Calculated properties

## MgNi3Si2 [P63/mmc]
DFT-r2SCAN results
calculated Eg: 0.0 eV

## Ruddlesden–Popper Ba3Zr2O7
DFT-r2SCAN results
remark: no self-trapped carrier was found
energy gain on self-trapping of an excess electron: 0.00 eV
small electron polaron binding energy on a metal or metalloid site: 0.00 eV

## Y4AgSe3 [Cmmm]
DFT-r2SCAN results
D_calc: 5.91 g/cm³
signed distance to the hull of all other phases (positive above): 31 meV per atom
E_coh: 4.93 eV per atom
density of states at the Fermi level: 0.64 per eV per atom

## Y3C5 [P4/mmm]
DFT-r2SCAN results
total magnetic moment per atom: 0.0 μ_B/atom

## Ga4SnSb2Te [I-4], carriers: holes
HSE06 with spin-orbit coupling where it matters, at 300 K results
HSE06 hole DOS mass: 0.18 m₀

## YZrRu2 [P4/mmm], dilute Mn solute
DFT-r2SCAN results
enthalpy of dissolution per Mn atom: 0.46 eV
heat of solution of manganese at its solubility limit: 0.66 eV
change in supercell volume due to one Mn atom: 5.4 Å³

## orthorhombic PZO, Li interstitial defect (Li_i)
DFT-r2SCAN results
excess volume of the cell with one added Li atom over the pristine cell: 14.7 Å³
net cell magnetic moment change ΔM for one added Li atom: 0.00 μ_B

## BaHf(BO3)2 [R-3c]
DFT-HSE06 results
calculated Eg: 6.6 eV

## Mo2Pd3 (40-1) surface [C2/m]
DFT-r2SCAN results
workfunction: 4.8 eV

## Sc3MgIr4 [Im-3m]
DFT-r2SCAN results
Wulff-shape surface energy Σγ_hkl A_hkl/ΣA_hkl: 2.23 J m⁻²
flatness of the equilibrium crystal shape: 1
elongation of the equilibrium crystal shape: 1
equilibrium crystal shape (ECS) sphericity Ψ: 0.97
formation energy E_f of 5 nm NPs: -0.684 eV per atom

## CaGe3O4 [P-62c], (11-20) surface
DFT-r2SCAN results
γ_surf: 0.4 J m⁻²

## CsCl-type GdAu
DFT-r2SCAN results
minimum anti-site pair energy: 2.45 eV